First-principles data

| compound | space group | case | expt. | theory | formation enthalpy [eV atom⁻¹] |
|---|---|---|---|---|---|
| NaSbSr | No. 189 | - | - | r2SCAN meta-GGA | -1.0 |
| BrOTi | No. 59 | - | - | r2SCAN+U+rVV10 | -2.4 |
| Pu3Ru2Tl | P4/mmm | - | - | DFT (PBE) | -0.1 |
| HgCr2O4 | Fd-3m | - | - | HSE06 hybrid DFT | -1.8 |
| Be2Mg3Te5 | No. 4 | - | - | r2SCAN+rVV10 | -0.8 |
| double perovskite Cs2BiCuCl6 | Fm-3m | - | - | r2SCAN+rVV10 | -1.6 |
| Ba2Ge2O8Ti | No. 100 | - | - | r2SCAN+rVV10 | -2.7 |
| O3Sc2 | No. 70 | NSP calculation | O3Sc2 (cubic, Ia-3): formation enthalpy -1909 kJ/mol | r2SCAN+U | -3.8 |